Calculated properties

Task: estimate the r²SCAN result for the (As(Si) + B(Si)) complex in 4H-SiC in P63mc, No. 186 (4H polytype, charge 0, on the Si site with 4 C at 1.88 to 1.89 Å and the Si site with 4 C at 1.89 to 1.90 Å) (remark: such values missed their lab check).
Answer: initial-state C 1s binding-energy shift from the perfect crystal (one atom 1.1 Å from the defect's centre) 0.73 eV, initial-state C 1s binding-energy shift from the perfect crystal (mean over 2 atoms 2.3 Å from the defect's centre) -0.17 eV, initial-state C 1s binding-energy shift from the perfect crystal (mean over 2 atoms 2.5 Å from the defect's centre) 0.81 eV, initial-state Si 2p binding-energy shift from the perfect crystal (one atom 2.6 Å from the defect's centre) -0.04 eV, initial-state C 1s binding-energy shift from the perfect crystal (one atom 3.1 Å from the defect's centre) -0.23 eV and initial-state C 1s binding-energy shift from the perfect crystal (one atom 3.3 Å from the defect's centre) 0.89 eV